Simulation summary

Ni3Sn (#59), with b the longer of the a and b axes; DFT-PBEsol (remark: not checked against measurements); a-axis Drude plasma energy squared 23.4 eV²; squared Drude plasma frequency (ħω_p)² along b 16.3 eV²; c-axis Drude plasma energy squared 20.9 eV²
Al8Mo3 (#12); RPBE (remark: not checked against measurements; it has a gap in HSE06, so may be no metal); square of the intraband plasma energy, xx component along the a axis 0.212 eV²; squared Drude plasma energy, yy, along b 0.121 eV²; squared Drude plasma frequency in energy units, zz 0.196 eV²